Computed values

TaNi (space group P4/nmm) | r²SCAN | density of states within about 0.2 eV of the Fermi energy: 0.503 states/eV per atom | ⟨v_F⟩: 4.559 10⁵ m/s
TaZr2W3C3 (space group P3m1, #156) | WC | density of states within about 0.2 eV of the Fermi energy: 0.428 states/eV per atom
ScIr2AuB2 (space group Cmmm, #65) | HSE | density of states within about 0.2 eV of the Fermi energy: 0.233 states/eV per atom
ZrNiCdAl (space group P-6m2), on the lattice of ZrNiAuAl | LDA | density of states within about 0.2 eV of the Fermi energy: 0.453 states/eV per atom
TiTa3Si2 (space group Fmm2, #42) | r²SCAN | density of states within about 0.2 eV of the Fermi energy: 0.575 states/eV per atom | product of resistivity and electron mean free path, averaged over directions: 14.18 10⁻¹⁶ Ω m²
Zr2TiAu (space group P4/mmm, #123) | GGA-PBEsol | density of states within about 0.2 eV of the Fermi energy: 0.872 states/eV per atom | ⟨v_F⟩: 2.574 10⁵ m/s | Hill-averaged shear modulus G_H: 41.45 GPa | Hill Young's modulus E_H: 112.0 GPa | elastic stiffness coefficient c11: 182.0 GPa | elastic stiffness coefficient c12: 68.97 GPa
YZrP2 (space group R-3m) | HSE | density of states within about 0.2 eV of the Fermi energy: 0.331 states/eV per atom | ⟨v_F⟩: 7.266 10⁵ m/s
AuZn4 (space group Immm), on the lattice of AuAg4 | AM05 | density of states within about 0.2 eV of the Fermi energy: 0.306 states/eV per atom
Hf3WC4 (space group Pm-3m, #221) | WC | density of states within about 0.2 eV of the Fermi energy: 0.302 states/eV per atom
CaAuZn2Si (space group I4mm, #107) | GAM | density of states within about 0.2 eV of the Fermi energy: 0.328 states/eV per atom
ZrIrCoAl (space group F-43m, #216) | r²SCAN | density of states within about 0.2 eV of the Fermi energy: 0.264 states/eV per atom | ⟨v_F⟩: 4.892 10⁵ m/s | spin polarization around the Fermi energy: 99.90 % | Hill-averaged shear modulus G_H: 85.35 GPa | Hill Young's modulus E_H: 222.3 GPa | elastic stiffness coefficient c11: 273.8 GPa
CdMg2Cu2 (space group I4/mmm, #139) | r²SCAN (remark: doubtful) | density of states within about 0.2 eV of the Fermi energy: 0.303 states/eV per atom
BaSi2 (space group P6/mmm, #191), under uniaxial strain of +1% in the [11-20] direction, other dimensions fixed | LDA | density of states within about 0.2 eV of the Fermi energy: 0.570 states/eV per atom | ⟨v_F⟩: 5.463 10⁵ m/s | strain energy E_s: 0.509 meV atom⁻¹ | uniaxial stress (tension positive): 0.499 GPa
FeCoNi2 (space group P4/mmm, #123), +2% isotropic strain within the (001) plane | HSE | density of states within about 0.2 eV of the Fermi energy: 0.328 states/eV per atom | spin polarization around the Fermi energy: -45.49 % | largest local magnetic moment (spin contribution): 3.408 μ_B | strain energy E_s: 4.349 meV atom⁻¹ | average in-plane stress (σ_xx + σ_yy)/2 (tensile > 0): 3.066 GPa
TaPt (space group P4/nmm, #129), +1.5% isotropic strain within the (100) plane | optB88-vdW | density of states within about 0.2 eV of the Fermi energy: 0.472 states/eV per atom | ⟨v_F⟩: 5.628 10⁵ m/s | strain energy E_s: 4.828 meV atom⁻¹ | average in-plane stress (σ_xx + σ_yy)/2 (tensile > 0): 2.954 GPa
SnPbGe3Si3 (space group Pm, #6), -2% isotropic strain within the (001) plane | r2SCAN+SOC | density of states within about 0.2 eV of the Fermi energy: 0.063 states/eV per atom